{"formula": "Si(001)-(2×1)-Cl surface", "case": "reaction SiH4(g) + Cl* → H* + SiH3Cl(g) (exchange with a surface group; the two bonds swap partners) at a surface Si atom, 2.36 nm² supercell", "xc": "HSE06-D3(BJ)//r2SCAN+rVV10", "remark": "not checked against measurements", "adsorption energy prior to reaction, negative for binding [eV]": -0.18, "reaction energy after desorption of the gaseous product, relative to the separated reactants [eV]": 0.03, "E(adsorbed products) − E(separated reactants), before desorption [eV]": 0.01}
{"formula": "Si0.5Ge0.5(100)-(2×1), with one Cl on each dimer atom", "case": "etch step (*Ge)(*Si)(*SiCl)GeCl + HCl(g) → (*Si)(*SiCl)GeCl2 + *GeH (HCl breaking the Ge-Ge back bond), at the Ge that starts bonded to Cl at 2.16, Si at 2.40, Si at 2.47 and Ge at 2.44 Å, whose 2.44 Å bond breaks, 1.22 nm² cell", "xc": "HSE06-D3(BJ)//r2SCAN+rVV10 with a ωB97M-V cluster correction", "remark": "not checked against measurements; one random arrangement of the alloy", "pre-reaction adsorption energy (negative = favorable) [eV]": -0.15, "reaction energy ΔEr (product relative to isolated reactants) [eV]": 0.60}
{"formula": "otherwise bare β2(2×4)-reconstructed GaAs(001) surface", "case": "reaction H2(g) + Cl* → H* + HCl(g) (exchange with a surface group; the molecule's H atom bonds to the surface group's Cl atom, and the rest of the molecule stays on the surface) at a surface Ga atom at the trench's edge, H adsorbed on a neighbouring As atom, 2.55 nm² slab cell", "xc": "rev-vdW-DF2//r2SCAN+rVV10", "remark": "not checked against measurements", "adsorption energy prior to reaction, negative for binding [eV]": -0.08, "reaction energy after desorption of the gaseous product, relative to the separated reactants [eV]": 1.11, "E(adsorbed products) − E(separated reactants), before desorption [eV]": 0.63, "energy required to desorb the gaseous product [eV]": 0.47}
{"formula": "α-cristobalite SiO2(101) with 4.9 F per nm²", "case": "ligand transfer F* + SiCl2(CH3)2 → Cl* + SiFCl(CH3)2, which hands Cl to a top Si atom (originally bonded to 3 O and 1 F), 1.63 nm² cell", "xc": "r2SCAN+rVV10", "remark": "not checked against measurements", "pre-reaction adsorption energy, negative for a bound state [eV]": -0.41, "ΔEr from isolated reactants to desorbed products [eV]": 0.07, "energy of the adsorbed products relative to the separated reactants, before desorption [eV]": -0.26, "E_des(product) [eV]": 0.33}
{"formula": "clean a-HfO2", "case": "etch step *HfBr + HBr(g) → *HfBr-Br + H (on 1 O) (HBr splitting its H-Br bond; once the site has reacted with 1 HBr), 1.19 nm² supercell", "xc": "RPBE//r2SCAN+rVV10", "remark": "not checked against measurements; one patch of a glass that a learned potential made", "pre-reaction adsorption energy, negative for a bound state [eV]": -0.08}
{"formula": "Ga-adatom-stabilized clean GaN(0001)-(2×2) surface", "case": "reaction GaCl3(g) → GaCl2* + Cl* (dissociative adsorption; GaCl2 goes to the Ga adatom and Cl to the Ga rest atom) at an adatom and the nearest rest atom (bare Ga and bare Ga), 1.05 nm² supercell", "xc": "r2SCAN+rVV10", "remark": "not checked against measurements", "adsorption energy prior to reaction, negative for binding [eV]": -3.18, "ΔE_rxn from the separated reactants to the product [eV]": -3.59}
{"formula": "Ge(100)-2×1 with the dangling bond of every dimer atom saturated by one H", "case": "etch step (*Ge)GeF3 + HF(g) → *GeH + GeF4(g) (HF breaking the last Ge-Ge back bond; once the site has reacted with 2 HF), cell area 1.28 nm²", "xc": "RPBE//r2SCAN+rVV10", "remark": "not checked against measurements", "pre-reaction adsorption energy (negative = favorable) [eV]": -0.12}
{"formula": "adsorbate-free m-ZrO2(001)", "case": "etch step *Zr + *OH + HF(g) → *Zr-F + H2O(g) (HF turning OH into H2O; once the site has reacted with 1 HF), 1.07 nm² supercell", "xc": "r2SCAN+rVV10", "remark": "not checked against measurements; the surface is metastable, as it has a lower form", "pre-reaction adsorption energy, negative for a bound state [eV]": -0.93, "ΔEr from isolated reactants to desorbed products [eV]": 0.72, "ΔE_rxn (separated reactants → separated products, most favourable site found) [eV]": -0.18, "energy of the adsorbed products relative to the separated reactants, before desorption [eV]": -1.10}
{"formula": "clean Si(001)-(2×1) with one top-layer C neighbour that is not bonded to the reaction site, at the nearest like site", "case": "reaction AsH3(g) → AsH2* + H* (dissociative adsorption) at the two atoms of one dimer (bare Si and bare Si), 2.36 nm² supercell", "xc": "rev-vdW-DF2//r2SCAN+rVV10", "remark": "not checked against measurements", "adsorption energy prior to reaction, negative for binding [eV]": -0.83, "ΔE_rxn from the separated reactants to the product [eV]": -2.30}
{"formula": "hydroxylated alpha-Al2O3 (0001) surface with 15.3 bridging OH groups per square nanometre", "case": "reaction O-H* + Si(OEt)4 → O-Si(OEt)3* + EtOH (first ligand exchange), 1.37 nm² supercell", "xc": "ωB97M-V//r2SCAN+rVV10", "remark": "not checked against measurements", "adsorption energy prior to reaction, negative for binding [eV]": -1.14, "reaction energy after desorption of the gaseous product, relative to the separated reactants [eV]": -0.76, "reaction energy ΔE, separated reactants → separated products, at the most favorable site found [eV]": -0.93, "E(adsorbed products) − E(separated reactants), before desorption [eV]": -1.62, "energy required to desorb the gaseous product [eV]": 0.86}
{"formula": "NH2/NH-terminated β-Si3N4(0001) (6.0 NH2 nm⁻², 6.0 NH nm⁻²)", "case": "reaction N-H* + Hf(OMe)4 → N-Hf(OMe)3* + MeOH (first ligand exchange), 1.50 nm² supercell", "xc": "ωB97M-V//r2SCAN+rVV10", "remark": "not checked against measurements", "adsorption energy prior to reaction, negative for binding [eV]": -1.24, "reaction energy after desorption of the gaseous product, relative to the separated reactants [eV]": 0.11, "reaction energy ΔE, separated reactants → separated products, at the most favorable site found [eV]": -0.53, "E(adsorbed products) − E(separated reactants), before desorption [eV]": -0.73, "energy required to desorb the gaseous product [eV]": 0.83}
{"formula": "adsorbate-free Cu(100)", "case": "etch step CF4(g) → CF3 (on 1 Cu) + F (on 2 Cu) (CF4 breaking its C-F bond), 1.01 nm² supercell", "xc": "r2SCAN+rVV10", "remark": "not checked against measurements", "pre-reaction adsorption energy, negative for a bound state [eV]": -0.21, "ΔE from the separated reactants to the product [eV]": -0.52}
{"formula": "bare α-MoO3(010)", "case": "ligand transfer O* + PCl3 → O-PCl2* + Cl*, which hands Cl to a top Mo atom (originally bonded to 6 O), 1.29 nm² cell", "xc": "RPBE//r2SCAN+rVV10", "remark": "not checked against measurements; an electron probably moves on adsorption; the adsorbed molecule has all but reacted; the slab may be too thin; the surface has already gained unpaired spins", "pre-reaction adsorption energy, negative for a bound state [eV]": -0.07}
{"formula": "MgCl2(10-14)", "case": "ligand transfer Cl* + Al(CH3)3 → CH3* + AlCl(CH3)2, which hands CH3 to a top Mg atom (originally bonded to 5 Cl), 1.56 nm² cell", "xc": "r2SCAN+rVV10", "remark": "not checked against measurements", "pre-reaction adsorption energy, negative for a bound state [eV]": -1.16, "ΔEr from isolated reactants to desorbed products [eV]": 0.88}